{"compound": "Ga3PSb2", "space_group": "R3, rhombohedral", "system": "In incorporated on the Ga sublattice (In_Ga) (site 3 of 4), 1 in 24", "method": "AM05", "remark": "doubtful: it includes the strain energy of another functional's geometry", "energy of substitution [eV]": 0.4}
{"compound": "ordered Ga0.25Al0.75As", "space_group": "Cm, monoclinic", "system": "neutral As vacancy defect (Vac_As) (site 3 of 8), 32-atom cell, from the pure elements", "method": "LDA", "remark": "doubtful: it includes the strain energy of another functional's geometry", "defect formation enthalpy ΔH_f [eV]": 3.8}